DFT results

With SevenNet-l3i5 (machine-learned potential), we obtain for monoclinic Sc8RuPtPd4Zn2 (C2/m, No. 12) a heat of formation of -0.80 eV per atom.

Calculations on MgHg4O5 (I4/m) with MACE-MPA-0 (machine-learned potential) yield a heat of formation of -0.76 eV per atom.

With DFT-PBEsol, we obtain for Mg3Y2Sc (P4/mmm) a heat of formation of -0.07 eV per atom.

With r2SCAN+D3(BJ), we obtain for InGeTe3 (R-3) a heat of formation of -0.27 eV per atom.